Task: estimate the PBEsol result for the neutral copper vacancy in Pt₂NiCuAl₂ [R3m] (24-atom supercell, referenced to the pure elements).
Answer: formation energy 0.94 eV

Q: What does PBEsol give for the (11-20) surface of Mg2InN [R-3m] (8.0 Å film)?
A: The surface energy is 1.18 J/m2.

Q: What does r²SCAN give for the (100) facet of YSc₂N₃ [Pmmn] (9.7 Å slab)?
A: The calculated smallest direct gap is 0.912 eV.

Task: estimate the SevenNet-0 (machine-learned potential) result for copper at the silicon position in zinc-blende Si₀.₅Ge₀.₅ [F4̄3m] (1 of 27 replaced).
Answer: substitution energy 1.02 eV

Q: What does HSE06 give for a film, in (110) orientation, of V₃W₆Cr₂ (roughly 8 angstroms thick, using the ordered phase's crystallographic axes, outermost chromium atoms replaced by molybdenum)?
A: The density of states within about 0.2 eV of the Fermi level is 0.565 states/eV per atom.

Q: What does optB88-vdW give for Cd2MgZn5Te8 [Cm] (remark: doubtful: it includes the strain energy of another functional's geometry)?
A: The energy of mixing from CdZn3Te4 and CdMg3Te4 in the Pmm2 structure is 2.863 meV/atom.

Task: estimate the PBEsol result for Ti₄AuIn₃ [P4/mmm].
Answer: formation energy -0.27 eV/atom

Task: estimate the MACE-MPA-0 (machine-learned potential) result for Be₃HgTeS₃ [R3m].
Answer: bulk modulus 63 GPa

Task: estimate the r2SCAN+rVV10 result for a neutral scandium antisite on the chromium site in RbScCr₂O₈ [C2/m] (36 atoms/cell).
Answer: calculated widest gap near the Fermi level 1.678 eV and calculated gap between filled and empty levels 1.678 eV

Task: estimate the r²SCAN result for Cd₂SnS₄ [I4̄2m].
Answer: mean electron effective mass 0.25 m_e

Q: What does HSE06 give for PtAuGa₂ [P3̄m1]?
A: The formation energy is -0.50 eV/atom.

Q: What does r²SCAN give for Ca substituting for Sr in SrIn2SnO6 [R3] (1 in 4)?
A: The lattice constant a is 5.600 Å, the lattice constant c is 14.86 Å, the mean distance from the doped site to its 6 nearest neighbours is 2.407 Å and the change in volume per atom is -0.966 %.